Formula; Case; Functional; Remark; Quadrupole coupling C_Q of ¹⁷O [MHz]
amorphous InGaZnO₄ cooled from the melt at 3 K/ps; "O atom (bonded to 2 In, 1 Ga and 1 Zn; 2.53 Å from the defect) at an O vacancy holding one H (charge -1; as H on metal; the missing O was bonded to 2 Ga and 1 Zn; nearest metals Ga at 1.6 Å, Zn at 1.7 Å, Ga at 2.1 Å, Ga at 3.1 Å and Zn at 3.5 Å)"; LAK on r²SCAN geometries; "such values missed their lab check; a learned potential made the glass; it may ionize in a larger cell; metals trap two of the electrons, and in HSE06 such forms are almost never as stable as charge +1; the sign means little, as η is near 1"; -1.57